Formula  Symmetry  System  Functional  Remark  Adsorption energy per F atom (against ½ F2, negative if bound, without zero-point energy) [eV]
Ir  Fm-3m  free-standing 1.09 nm thick (110) film, 8 atomic layers, with 9.5 F atoms/nm² adsorbed in an ordered layer on the top face  PBEsol on rescaled r²SCAN geometries  not checked against measurements  -2.87